DFT results

crystal & symmetry & system & functional & remark & result \\
\hline
Re2RuB6 & Cmcm & - & r2SCAN & - & calculated bandgap 0.00 eV \\
(221)-oriented A15 Mo3Ir surface & - & - & r2SCAN & - & surface energy γ 3.06 J m⁻² \\
CoAl3O6 & R3 & - & HSE06 & - & calculated direct band gap 4.82 eV \\
ZnGa2Al3 & No. 164 & - & PBEsol & - & incompressibility 73 GPa \\
B8 magnesium telluride & - & - & r2SCAN+rVV10 & - & magnetic moment 0.00 μ_B/atom \\
Tl4SrTe3 & No. 140 & temperature: 600, bands: hse06, carriers: holes, doping: 19 & strained cells' levels (r2SCAN, without spin-orbit coupling) & - & hole deformation potential 2.7 eV \\
Sr3Mg2CdZn3Sb6 & No. 157 & - & Meep, on r2SCAN with the gap of HSE06 & a lower bound & ER of the wire-grid polarizer (WGP) at 365 nm 67.6 dB \\
Rb2Cu3Se3 & No. 63 & - & r2SCAN+rVV10 & - & calculated bandgap 0.00 eV \\